r2SCAN+rVV10 run on lone Ag atom on free-standing graphene with a N–O alternately co-doped double vacancy (4 rim atoms substituted), as adsorbed finished: net Bader charge of Ag = 0.67 e, Hirshfeld magnetic moment of Ag = 0.00 Bohr magnetons, M_tot = 0 Bohr magnetons, shortest Ag-N distance = 2.27 Å, shortest Ag-O distance = 2.43 Å
r²SCAN run on Ta₂N (P-31m, #162), point defect Ag_Ta finished: Ag Bader charge = -0.23 e, μ(Ag) = 0.0 Bohr magnetons, trace of the relaxation volume tensor = 2.6 Å3, minimum Ag-N distance = 2.35 Å, minimum Ag-Ta distance = 2.81 Å
r²SCAN run on monoclinic ZrO₂, point defect Ag_Zr, charge -1, atom: Ag with 4 O at 1.96 to 2.04 Å, part of the defect finished: ground-state partial charge on silver from Bader analysis = 1.20 e
r²SCAN run on interstitially incorporated Ag in amorphous Ti₄₂Si₈N₅₀, starting positions at the largest voids, after relaxation, mean over sites (remark: a learned potential made the glass) finished: Bader charge of Ag at the saddle point of the lowest-barrier hop = 0.17 e, Ag Bader volume in the transition state for the lowest-barrier migration hop = 18.3 Å3, atomic magnetic moment of Ag at the saddle of the minimum-barrier hop = 0.0 Bohr magnetons, nearest-neighbor distance of Ag at the saddle point of the lowest-barrier hop = 2.23 Å
r²SCAN run on Mo2N (I41/amd), Ag migration by the interstitial mechanism finished: QTAIM charge of Ag in the ground-state configuration = -0.54 e, μ(Ag) in the lowest-energy state = 0.0 Bohr magnetons, relaxation volume in the lowest-energy state = 20.5 Å3, nearest silver-molybdenum separation in the lowest-energy state = 2.40 Å, nearest silver-nitrogen separation in the lowest-energy state = 2.84 Å
r²SCAN run on TiAlN₂ (I4₁/amd, #141), Ag diffusion by exchange with a vacancy, ordered alloy, substitutional on the N site, paired with a N vacancy finished: QTAIM charge of Ag in the ground-state configuration = -1.64 e, μ(Ag) in the lowest-energy state = 0.01 Bohr magnetons, relaxation volume in the lowest-energy state = 16.7 Å3, nearest silver-aluminum separation in the lowest-energy state = 2.21 Å, nearest silver-titanium separation in the lowest-energy state = 2.37 Å, nearest silver-nitrogen separation in the lowest-energy state = 2.79 Å
r²SCAN run on CoSi₂ (Fm-3m, #225), Agᵢ migration finished: Q_B(Ag, TS) from Bader charge analysis = -0.52 e, local magnetic moment on Ag in the transition state = 0.0 Bohr magnetons, saddle-point relaxation volume = 19.9 Å3, shortest Ag–Si separation in the transition-state geometry = 2.40 Å, shortest Ag–Co separation in the transition-state geometry = 2.73 Å
rev-vdW-DF2 run on isolated Ag atom on a suspended pristine 1H-TaS₂ monolayer, as adsorbed finished: net Bader charge of Ag = 0.49 e, Hirshfeld magnetic moment of Ag = 0.00 Bohr magnetons, M_tot = 0 Bohr magnetons, shortest Ag-S distance = 2.54 Å, shortest Ag-Ta distance = 3.16 Å
r²SCAN run on interstitially incorporated Ag in amorphous Ta₄N, starting positions at the largest voids, after relaxation, mean over sites (remark: a learned potential made the glass) finished: Bader charge of Ag at its equilibrium site = -1.13 e, atoms-in-molecules (AIM) volume of Ag at its stable site = 19.0 Å3, local magnetic moment of Ag in the relaxed position = 0.0 Bohr magnetons, nearest-neighbor distance of Ag in the relaxed structure = 2.55 Å
r2SCAN+rVV10 run on isolated Ag atom on free-standing monolayer 1H-MoS₂ containing a tilt grain boundary of misorientation angle 21.8° made of 5- and 7-membered rings with S-S homoelemental bonds, as adsorbed finished: net Bader charge of Ag = 0.59 e, shortest Ag-S distance = 2.53 Å
r²SCAN run on an extra Ag atom in amorphous WN, relaxed from the largest voids, mean over sites (remark: a learned potential made the glass) finished: Bader charge of Ag at its equilibrium site = 0.33 e, atoms-in-molecules (AIM) volume of Ag at its stable site = 15.0 Å3, local magnetic moment of Ag in the relaxed position = 0.0 Bohr magnetons, nearest-neighbor distance of Ag in the relaxed structure = 2.18 Å
r2SCAN+rVV10 run on single Ag atom on suspended single-layer 1T-HfSe₂ with one V_Se in the top face, relaxed adsorption geometry, approach from above finished: net Bader charge of Ag = -0.43 e, shortest Ag-Hf distance = 2.90 Å
r2SCAN+rVV10 run on one Ag atom on free-standing monolayer h-BN with a six-atom hole (one ring) whose 6 rim atoms each carry one H, as adsorbed finished: net Bader charge of Ag = 0.04 e, Hirshfeld magnetic moment of Ag = 0.77 Bohr magnetons, M_tot = 1 Bohr magnetons, shortest Ag-B distance = 2.64 Å
r2SCAN+rVV10 run on one silver atom on an unsupported 1H-WS₂ monolayer with two neighbouring sulfur vacancies on the upper side, relaxed adsorption geometry, approach from above finished: net Bader charge of Ag = 0.10 e, Hirshfeld magnetic moment of Ag = 0.05 Bohr magnetons, M_tot = 1 Bohr magnetons, shortest Ag-W distance = 2.78 Å
r²SCAN run on HfN (Fm-3m, #225), Ag diffusion by exchange with a vacancy, Hf-site substitutional–vacancy pair, vacancy also on the Hf site finished: QTAIM charge of Ag in the ground-state configuration = 0.46 e, μ(Ag) in the lowest-energy state = 0.0 Bohr magnetons, relaxation volume in the lowest-energy state = 0.6 Å3, nearest silver-nitrogen separation in the lowest-energy state = 2.38 Å
r2SCAN+rVV10 run on one Ag atom on free-standing monolayer 1H-WSe2 with a vacancy of one W and three of its Se neighbours (cut from the upper face), where it lands from above finished: net Bader charge of Ag = 0.10 e, Hirshfeld magnetic moment of Ag = 0.01 Bohr magnetons, M_tot = 1 Bohr magnetons, shortest Ag-Se distance = 2.67 Å, shortest Ag-W distance = 2.73 Å